We ran r²SCAN on Fe2Al3Ga intermetallic (C2) (+1% (001) biaxial strain) and found that its lowest optical phonon frequency at Γ (imaginary shown as negative) is 110.8 cm-1. We ran GGA-PBEsol on InGa3P3Sb (P3m1) and found that its lowest optical phonon frequency at Γ (imaginary shown as negative) is 40.66 cm-1.